Calculated properties

Within DFT-HSE06, C6H6CdN10O2S in #2 is found to have a calculated layer band gap of 4.16 eV.
Within r2SCAN+rVV10, Rb2N3 in Fdd2 is found to have a calculated layer band gap of 0.00 eV.
Within DFT-HSE06, C14H6CoKN2O8 in #88 is found to have a calculated layer band gap of 4.51 eV.
Y3SeBr7 in #156 was studied in DFT-HSE06, where its calculated layer band gap equals 4.35 eV.
ScPSe2S2 in P-1 was studied in DFT-HSE06, where its calculated layer band gap equals 2.43 eV.
Within DFT-HSE06, C24H20N2O10Pb2 in P-1 is found to have a calculated layer band gap of 4.74 eV.
Within DFT-HSE06, GdHBrF in R-3m is found to have a calculated layer band gap of 5.75 eV.
Within DFT-HSE06, Bi3SbTe6 in #11 is found to have a calculated layer band gap of 0.77 eV.
Within r2SCAN+rVV10, CdSn2O2Br2 in #12 is found to have a calculated layer band gap of 2.85 eV, a calculated layer least direct gap of 2.87 eV and a calculated layer band gap with spin-orbit coupling of 2.83 eV.
Ni2RhTe6 in #162 was studied in r2SCAN+rVV10, where its calculated layer band gap equals 0.00 eV.
AlTe in #160 was studied in DFT-HSE06, where its calculated layer band gap equals 2.45 eV.
Within DFT-HSE06, CdGa2I6 in #146 is found to have a calculated layer band gap of 2.90 eV.